DFT results

| compound | system | method | remark | initial-state Mg 2p core-level shift (CLS) in binding energy vs. pristine bulk, mean over 2 atoms 3.6 Å from the defect centre [eV] | initial-state shift in Mg 2p core-electron binding energy (ΔCEBE) from its perfect-crystal value, for a single atom 4.2 Å from the defect center [eV] |
|---|---|---|---|---|---|
| rock-salt MgO | B-Ga pair (B(Mg)–Ga(Mg)), charge +2 | r2SCAN meta-GGA | such values missed their lab check, which had only other elements | 1.01 | 1.01 |